DFT results

According to rev-vdW-DF2, an adlayer of acac on Ru(10-15) (1.69 nm² cell, acac: acetylacetonate) (remark: not checked against measurements; a forced packing, past saturation) has an average formation energy per adsorbate at a coverage of 4.7 nm⁻², relative to gas-phase CH₄, H₂O and H₂ of 4.49 eV.

At the HSE06 on r2SCAN geometries level, a Ga atom (bonded to 4 O and 1 H; to 5 O without the defect; 1.98 Å from the defect) at an O vacancy holding one H (charge +1; as H on metal; the missing O was bonded to 2 In and 2 Ga; nearest metals Ga at 1.8 Å, Ga at 2.1 Å, In at 2.5 Å, In at 2.5 Å and Zn at 3.2 Å) in amorphous In-Ga-Zn oxide (In:Ga:Zn = 4:2:3) (remark: such values missed their lab check; a learned potential made the glass) shows a ⁷¹Ga quadrupole coupling constant (C_Q) of 22.8 MHz.

According to HSE06 (relaxed in HSE06), substitutional N at the O site in low-density amorphous InGaZnO₄ (ρ = 4.75 g/cm³) (O site with Ga–O = 1.83 Å, Zn–O = 2.00 Å and In–O = 2.06 Å before defect formation) (remark: a learned potential made the glass; not checked against measurements, and a related check on crystals missed; the RPA puts such levels lower in energy; one site in one model) has an E_CBM - E(1+/1-) of 0.99 eV.

According to transition-state theory on optB88-vdW//r2SCAN+rVV10, methoxo(methyl)bis(methylcyclopentadienyl)hafnium adsorbed on a full inhibitor layer of acetylacetone (enol) (bound by Hacac + OH* → C5H7O2* + H2O; 3.3 per nm²) on OH-terminated amorphous HfO₂ (6.7 OH nm⁻²) (supercell area of 1.19 nm²) (remark: not checked against measurements; one patch of a glass that a learned potential made; with estimated vibrations) has a kB T² d ln k_des/dT for molecular desorption at 250 °C of 0.89 eV, a log10 of the rate constant for non-dissociative desorption in s⁻¹ at 150 °C of 8.1, a log10 of the rate constant for non-dissociative desorption in s⁻¹ at 250 °C of 10.1 and a log10 of the rate constant for non-dissociative desorption in s⁻¹ at 350 °C of 11.5.